First-principles data

compound  space group  case  method  remark  result
trigonal Cs$_3$F$_2$Cl(10$\bar{1}$0) slab  P$\bar{3}$m1, No. 164  slab thickness = 7.6 Å  r2SCAN  -  electron affinity 0.78 eV
cubic NiSbTe(110) slab  P2$_1$3, No. 198  slab thickness = 8.9 Å  HSE06  doubtful: it includes the strain energy of another functional's geometry  surface formation energy 0.64 J m-2
monoclinic Cd$_4$S$_3$Se  C2/m, No. 12  chlorine substitutional on sulfur (ClS) (site 2 of 2), 1/12 substitution  PBEsol  -  energy of substitution -0.85 eV
tetragonal BiUTe  P4/nmm, No. 129  neutral tellurium vacancy (VTe), supercell size: 24 atoms, reference: pure elements  MACE-MPA-0 (machine-learned potential)  -  defect formation energy 3.51 eV
rhombohedral Zn$_3$Hg$_2$Se$_2$Te$_3$(11$\bar{2}$0) slab  R3m, No. 160  slab thickness = 4.3 Å  HISS  -  calculated direct gap E$_g$,dir 2.789 eV
trigonal terbium(III) oxide(10$\bar{1}$1) slab  P$\bar{3}$m1, No. 164  slab thickness = 8.3 Å  PBEsol  -  average nearest-neighbor distance ⟨d$_{NN}$⟩ 2.174 Å; film thickness (nucleus to nucleus) 7.400 Å; separation of the closest pair of atoms 2.064 Å
filled skutterudite Pt$_4$SrGe$_{12}$  -  silicon substitutional on germanium (SiGe), 1/24 substitution  r²SCAN+SOC  -  electronic density of states near the Fermi level (within about 0.4 eV) 0.465 states/eV per atom
BaAu2GaAl  I-4m2  -  PET-OMAD-S (machine-learned potential)  -  bulk modulus K 67 GPa
monoclinic Sn$_3$GeO$_8$  Cm, No. 8  neutral native germanium interstitial (Ge$_{\mathrm{i}}$), simulation box of 36 atoms  OFR2  doubtful: the moment doesn't fit the electron count, so bands are partly filled on this k-mesh  net μ$_{spin}$ per cell 0.741 μB; largest single-site spin moment (m$_{max}$) 0.285 μB
bcc indium  -  -  HSE06  -  electronic density of states near the Fermi level (within about 0.4 eV) 0.377 states/eV per atom
trigonal Mn$_2$TiS$_6$  P$\bar{3}$m1, No. 164  neutral sulfur vacancy (VS) (site 2 of 3), simulation box of 36 atoms  LDA  doubtful: the moment doesn't fit the electron count, so bands are partly filled on this k-mesh  net μ$_{spin}$ per cell 25.25 μB; largest single-site spin moment (m$_{max}$) 3.621 μB
monoclinic TiAgLiCs$_2$Te$_4$  P2, No. 3  -  PBEsol  -  conduction-band effective mass 1.38 m_0